First-principles data

Q: What does optPBE-vdW give for a substitutional nitrogen impurity at the sulfur site in Ba2 S1 Se3 [P1] (16.7% N-doped)?
A: The total spin moment per cell is 1 Bohr magnetons and the highest spin magnetic moment among all atomic sites is 0.441 Bohr magnetons.

Task: estimate the PET-OMAD-S (machine-learned potential) result for Hf substituting for Cd in CdCN2 [R-3m] (1 in 8).
Answer: energy of substitution -3.35 eV